Simulation summary

At the r2SCAN+SOC level, the neutral Sn(Ga) defect in ZnGaSnSb3 (zinc gallium tin antimonide) in Imm2 (30-atom supercell) (remark: doubtful) shows a density of states within about 0.4 eV of the Fermi level of 0.160 states/eV per atom.
At the vdW-DF2 level, a neutral La interstitial in La8Ge5Sb in I-4 (28-atom cell, from the pure elements) (remark: doubtful: it includes the strain energy of another functional's geometry) shows a formation energy of 3.34 eV.
At the HISS+SOC level, a (1 0 0)-oriented surface of SrMg2O3 (strontium magnesium oxide) in Immm (5.0 Å slab) shows a calculated band gap of 3.37 eV.
According to r2SCAN+SOC, a (0 1 0)-oriented surface of Ru-Rh-Pt-Al compound RuRhPtAl3 in Amm2 (4.2 Å slab) (remark: doubtful: it includes the strain energy of another functional's geometry) has a surface energy of 2.23 J/m².
At the DFT (PBEsol) level, CrPtPd6 in P4/mmm shows a density of states within about 0.4 eV of the Fermi level of 1.358 states/eV per atom, a spin polarisation near the Fermi level of 30.02 % and a largest spin moment on one atom of 2.676 μB.
At the HSE12 level, the (11-20) CuHfNS surface in R-3m (7.2 Å slab) shows an electron affinity of 3.81 eV.
At the DFT (LDA) level, a (1 0 0)-oriented surface of PdF4 (palladium(IV) fluoride) in Fdd2 (13.8 Å slab) (remark: doubtful: it includes the strain energy of another functional's geometry) shows a surface energy of 1.12 J/m².
According to PBEsol0, BaSrAg2Sb2 (barium strontium silver antimonide) in P-3m1 has a calculated widest gap near the Fermi level of 1.075 eV and a calculated gap between filled and empty levels of 1.075 eV.
At the hybrid DFT (HSE06) level, AlIn3PAsSb2 in Amm2 shows a formation energy of -0.27 eV per atom.
According to DFT (PBEsol), Cu2AgNi3O6 (copper silver nickel oxide) in C2/m (remark: doubtful: it relaxed to a cell whose proportions differ from the given one's by over 8%) has a volume of 10.4 Å³ per atom.
At the B3PW91 level, CuInSi2O6 in R3 shows a calculated gap between filled and empty levels of 2.352 eV.
According to PET-OMat-S+D3(BJ) (machine-learned potential), In3GaAl2N6 (indium gallium aluminum nitride) in C2 has a shear modulus (Hill average) of 79.47 GPa, a Young's modulus (Hill average) of 203.5 GPa, a Poisson's ratio (Hill average) of 0.280, a Vickers hardness (empirical estimate) of 12.00 GPa, a longitudinal speed of sound in a polycrystal of 6.663 km/s and a transverse speed of sound in a polycrystal of 3.681 km/s.